| compound | symmetry | system | theory | remark | defect formation energy [eV] |
|---|---|---|---|---|---|
| Li₃SbTe₄ | No. 215 | neutral Te_Sb center, 32-atom cell, from the pure elements | GGA-PBEsol | doubtful: it includes the strain energy of another functional's geometry | 1.13 |
| 1:2 ordered perovskite Ba₃MgNb₂O₉ | - | neutral v_Ba center (site 1 of 2), 30-atom cell, from the pure elements | SevenNet-l3i5 (machine-learned potential) | - | 8.53 |